When lithium aluminum tetrafluoride (No. 66) is calculated with r²SCAN, the electronic contribution to the dielectric constant from r2SCAN is 1.77.